Calculations on Co3Fe5 in C2/m ((001) biaxial strain, ε = -2.4%) with DFT-PBEsol yield a near-Fermi-level density of states (DOS, window half-width ≈ 0.2 eV) of 0.839 states/eV per atom, a spin polarisation of the electronic states near the Fermi level of -36.35 %, a largest single-site spin moment (m_max) of 2.479 μB and a mean in-plane stress (negative in compression) of -10.48 GPa. Calculations on HgSr3 in Fm-3m (at the lattice parameters of Sr3In) with PBE+D3 yield a near-Fermi-level density of states (DOS, window half-width ≈ 0.2 eV) of 0.881 states/eV per atom and a ⟨vF⟩ of 3.074 10⁵ m/s. With DFT-PBEsol, we obtain for FeSrCO2 in P4/mmm (uniaxial strain ε = +0.75% along [001]) a near-Fermi-level density of states (DOS, window half-width ≈ 0.2 eV) of 0.361 states/eV per atom, a spin polarisation of the electronic states near the Fermi level of -5.39 % and a largest single-site spin moment (m_max) of 2.109 μB. Calculations on CoMoSi4 in R-3m with DFT-PBE yield a near-Fermi-level density of states (DOS, window half-width ≈ 0.2 eV) of 0.412 states/eV per atom. Calculations on fluorite-type Al2Au (uniaxial strain ε = -0.75% along [001]) with PBEsol+SOC yield a near-Fermi-level density of states (DOS, window half-width ≈ 0.2 eV) of 0.293 states/eV per atom and a ⟨vF⟩ of 10.29 10⁵ m/s. With DFT-PBEsol, we obtain for full-Heusler SnMnNi2 a near-Fermi-level density of states (DOS, window half-width ≈ 0.2 eV) of 0.656 states/eV per atom, a ⟨vF⟩ of 4.452 10⁵ m/s, a spin polarisation of the electronic states near the Fermi level of -25.81 % and a largest single-site spin moment (m_max) of 3.444 μB. With DFT-r2SCAN, we obtain for Cd2SeTe in R-3m a near-Fermi-level density of states (DOS, window half-width ≈ 0.2 eV) of 0.217 states/eV per atom and a ⟨vF⟩ of 4.569 10⁵ m/s. Calculations on rock-salt ZrN in Fm-3m with DFT-PBEsol yield a near-Fermi-level density of states (DOS, window half-width ≈ 0.2 eV) of 0.329 states/eV per atom and a ⟨vF⟩ of 10.30 10⁵ m/s. With r2SCAN+rVV10, we obtain for AlNiCo2 in Pmmm a near-Fermi-level density of states (DOS, window half-width ≈ 0.2 eV) of 0.803 states/eV per atom, a ⟨vF⟩ of 2.728 10⁵ m/s, a spin polarisation of the electronic states near the Fermi level of -56.01 % and a largest single-site spin moment (m_max) of 1.579 μB. With DFT (LDA), we obtain for CuLiAgS2 in I-4m2 a near-Fermi-level density of states (DOS, window half-width ≈ 0.2 eV) of 0.541 states/eV per atom. With TPSS, we obtain for Mo2W2Ta in C2/m a near-Fermi-level density of states (DOS, window half-width ≈ 0.2 eV) of 0.438 states/eV per atom. Calculations on Si5C3 in Cm ((001) biaxial strain, ε = -2.4%) with DFT-r2SCAN yield a near-Fermi-level density of states (DOS, window half-width ≈ 0.2 eV) of 0.107 states/eV per atom, an energy relative to the unstrained structure of 13.30 meV atom⁻¹ and a mean in-plane stress (negative in compression) of -7.671 GPa. Calculations on Al4CuCo in P4/mmm (external pressure of 2.5 GPa) with DFT-PBEsol yield a near-Fermi-level density of states (DOS, window half-width ≈ 0.2 eV) of 0.502 states/eV per atom. Calculations on SnCSi6 in R3m ((0001) biaxial strain, ε = +1.5%) with DFT-PBE (remark: doubtful) yield a near-Fermi-level density of states (DOS, window half-width ≈ 0.2 eV) of 0.084 states/eV per atom. Calculations on ZrHfCN in P2/m (uniaxial strain ε = -0.5% along [001]) with MS2 yield a near-Fermi-level density of states (DOS, window half-width ≈ 0.2 eV) of 0.242 states/eV per atom. Calculations on ZrCrCN in P4/mmm with DFT (LDA) yield a near-Fermi-level density of states (DOS, window half-width ≈ 0.2 eV) of 0.657 states/eV per atom, a ⟨vF⟩ of 3.161 10⁵ m/s, a spin polarisation of the electronic states near the Fermi level of 41.63 % and a largest single-site spin moment (m_max) of 1.770 μB.